CuNiLaSi2 [P4/nmm], biaxially strained by +0.5% in the (001) plane
functional: DFT (r2SCAN)
cell volume per atom: 17 Å3/atom

Au5Cr [C2/m]
functional: optB88-vdW
ΔHf: 0.0 eV/atom

AgCoTi6 [I4/mmm]
functional: hybrid DFT (HSE06)
remark: doubtful: it includes the strain energy of another functional's geometry
ΔHf: 0.1 eV/atom

AgNa2AsS4 [I-4]
functional: DFT-PBEsol
electron effective mass m*: 0.33 m0